Q: What does r²SCAN give for an In atom (with a share of the trapped electrons; neighbours O at 2.12, 2.15 and 2.19 Å; nearest metal Zn at 2.63 Å; 3.6 Å from the defect) at interstitial H (charge -1; as a hydroxyl; nearest metals Ga at 2.2 Å, Zn at 2.4 Å, Ga at 2.4 Å, In at 2.9 Å and Ga at 3.0 Å) in non-crystalline InGaZnO₄ (remark: such values missed their lab check, which had only other elements; a learned potential made the glass; metals trap two of the electrons, and in HSE06 such forms are almost never as stable as charge +1; includes a lasting rearrangement of the glass)?
A: The quadrupole coupling C_Q of ¹¹⁵In is -238 MHz and the field-gradient asymmetry η is 0.27.